[LDA on r2SCAN+rVV10 geometries] a free-standing (101) film of 3 cation layers cut from tetragonal (P42/nmc) Hf0.5Zr0.5O2, indexed on a 3.6 × 3.6 × 5.2 Å cell, Hf and Zr in alternate planes, with 4 H2O taken up on each face per 45 Å² cell (remark: the same calculation in r2SCAN+rVV10 missed its lab check; it may have no barrier to the lower form; only metastable): surface energy (mean of both faces, relative to the crystal and free H2O at 0 K) = -0.7 J m⁻², E_ads per H₂O on the clean slab (negative if exothermic) = -1.477 eV